Calculated properties

crystal & space group & case & method & result & observed \\
\hline
CdCl2-type CoCl$_{2}$ & R$\bar{3}$m, #166 & -0.8% uniaxial deformation along [11$\bar{2}$0] & PBE+rVV10L & maximum spin magnetic moment on a single atom 2.521 Bohr magnetons & unstrained CoCl2 (rhombohedral, R-3m): ordered moment 3.1 μB (for Co, neutron diffraction) \\
LiCdCoF$_{6}$ & P$\bar{3}$1c, #163 & moments aligned ferromagnetically & HSE03 & maximum spin magnetic moment on a single atom 3.306 Bohr magnetons & - \\
Mn4Se3Te & Pmm2 & -1.2% uniaxial strain along [100] & r2SCAN & maximum spin magnetic moment on a single atom 4.282 Bohr magnetons & - \\
MgFe$_{4}$Ag$_{3}$O$_{8}$ & C2/m, #12 & - & PBE+U & maximum spin magnetic moment on a single atom 4.260 Bohr magnetons & - \\
NaFeO2 & C2/m & -0.5% biaxial strain in the (100) plane & LDA+U & maximum spin magnetic moment on a single atom 4.144 Bohr magnetons & unstrained NaFeO2 (β, Pna21): ordered moment 4.2 μB (for Fe, 290 K) \\
Lu4OsFe6Ge6 & Im-3m & - & PBE & maximum spin magnetic moment on a single atom 1.510 Bohr magnetons & - \\
rhombohedral V$_{2}$O$_{3}$ & - & -0.75% isotropic strain within the (0001) plane & PBEsol & maximum spin magnetic moment on a single atom 1.011 Bohr magnetons; strain energy per atom 1.263 meV per atom; mean in-plane stress σ$_{∥}$ (positive = tensile) -2.531 GPa & unstrained V2O3 (R-3c): ordered moment 1.2 μB (for V) \\
ZnGeVO$_{4}$ & Pnma, #62 & - & r2SCAN & maximum spin magnetic moment on a single atom 2.650 Bohr magnetons & - \\